crystal; case; theory; remark; result
gaseous ClO2; name: chlorine dioxide; ωB97X-D3(BJ); -; "Hirshfeld charge on Cl 0.48 e; per-atom O Hirshfeld charge -0.24 e; integrated spin density on the Cl atom (Hirshfeld partitioning) 0.38; integrated spin density on each O atom (Hirshfeld partitioning) 0.31"
gaseous C6H5Cl; name: chlorobenzene; ωB97X-D3(BJ); -; "Hirshfeld charge on Cl -0.02 e; Hirshfeld charge on the C atom not bonded to H -0.02 e; Hirshfeld (stockholder) charge of each CH group 0.00 e"
gaseous ClF2⁺; singlet, cation of: chlorine difluoride; ωB97X-D3(BJ); -; "Hirshfeld charge on Cl 0.78 e; per-atom F Hirshfeld charge 0.11 e"
gaseous ClO2F⁻; doublet, much stretched, anion of: fluorodioxochlorine; ωB97X-D3(BJ); -; "Hirshfeld charge on Cl 0.40 e; per-atom O Hirshfeld charge -0.36 e; Hirshfeld charge on F -0.69 e; integrated spin density on the Cl atom (Hirshfeld partitioning) 0.37; integrated spin density on each O atom (Hirshfeld partitioning) 0.24; integrated spin density on the F atom (Hirshfeld partitioning) 0.15"
gaseous HCl⁺; doublet, cation of: hydrogen chloride; ωB97X-D3(BJ); -; "Hirshfeld charge on Cl 0.73 e; Hirshfeld charge on H 0.27 e; integrated spin density on the Cl atom (Hirshfeld partitioning) 0.98; integrated spin density on the H atom (Hirshfeld partitioning) 0.02"
gaseous ClF4⁺; singlet, cation of: chlorine tetrafluoride; ωB97X-D3(BJ); -; "Hirshfeld charge on Cl 0.84 e; lowest net atomic charge on F from Hirshfeld population analysis -0.02 e; most positive F net atomic charge by Hirshfeld partitioning 0.10 e"
gaseous C6H5Cl⁻; doublet, much stretched, anion of: chlorobenzene; ωB97X-D3(BJ); the ion is at best metastable; "Hirshfeld charge on Cl -0.67 e; integrated spin density on the Cl atom (Hirshfeld partitioning) 0.23"
gaseous C2H5Cl⁻; doublet, in loosely held pieces, anion of: chloroethane; ωB97X-D3(BJ); -; "Hirshfeld charge on Cl -0.87 e; integrated spin density on the Cl atom (Hirshfeld partitioning) 0.01"